Q: What does r²SCAN+rVV10 give for amorphous Ge25As14Se55Te6 (remark: a learned potential made the glass)?
A: The ρ is 4.43 g cm⁻³.

Q: What does r²SCAN+rVV10 give for melt-quenched amorphous SrO-Al2O3-SiO2 (molar ratio 44.3:19.8:35.9) (remark: a learned potential made the glass)?
A: The ρ is 3.38 g cm⁻³.

Task: estimate the r²SCAN+rVV10 result for melt-quenched amorphous Te57Ge37Ga6 (remark: a learned potential made the glass).
Answer: ρ 5.50 g cm⁻³

Task: estimate the r²SCAN+rVV10 result for melt-quenched amorphous In2O3-Ga2O3-ZnO-SnO2 (molar ratio 35.4:18.5:30.8:15.4) (remark: a learned potential made the glass).
Answer: ρ 6.24 g cm⁻³

Task: estimate the r²SCAN+rVV10 result for melt-quenched amorphous Te53S38Ge9 (remark: a learned potential made the glass).
Answer: ρ 4.535 g cm⁻³, Young's modulus E 17.763 GPa, average CN 2.304, mean bond length ⟨d⟩ 2.520 angstrom and formation energy 0.021 eV/atom

Task: estimate the r²SCAN+rVV10 result for melt-quenched amorphous (Li2O)0.05(GeO2)0.95 (remark: a learned potential made the glass; the cells have voids).
Answer: ρ 3.62 g cm⁻³

Q: What does a learned potential give for melt-quenched amorphous Se49.5Ge30Si15S5.5?
A: The ρ is 3.895 g cm⁻³, the number density n is 35.088 atoms/nm³ and the mean coordination number (MCN) is 2.897.

Q: What does r²SCAN+rVV10 give for melt-quenched amorphous In0.46Zn0.35Sn0.19O1.42 (remark: a learned potential made the glass)?
A: The ρ is 6.46 g cm⁻³.

Task: estimate the r²SCAN+rVV10 result for amorphous B51Mg26Si13Ca10 oxide (remark: a learned potential made the glass).
Answer: ρ 2.532 g cm⁻³, Young's modulus E 69.672 GPa, average cation coordination 4.055, mean bond length ⟨d⟩ 1.783 angstrom and formation energy -2.804 eV/atom

Q: What does r²SCAN+rVV10 give for amorphous Si63B30P7 oxide (remark: a learned potential made the glass)?
A: The ρ is 2.220 g cm⁻³, the Young's modulus E is 51.664 GPa, the average cation coordination is 3.705, the mean bond length ⟨d⟩ is 1.554 angstrom and the formation energy is -2.788 eV/atom.

Q: What does r²SCAN+rVV10 give for melt-quenched amorphous SnO2-Ga2O3-SiO2-In2O3 (molar ratio 76.7:7.8:12.2:3.3) (remark: a learned potential made the glass)?
A: The ρ is 5.989 g cm⁻³, the Young's modulus E is 123.687 GPa, the average cation coordination is 5.512, the mean bond length ⟨d⟩ is 2.019 angstrom and the formation energy is -1.897 eV/atom.

Q: What does r²SCAN+rVV10 give for amorphous Ge13S50Te37 (remark: a learned potential made the glass)?
A: The ρ is 3.95 g cm⁻³.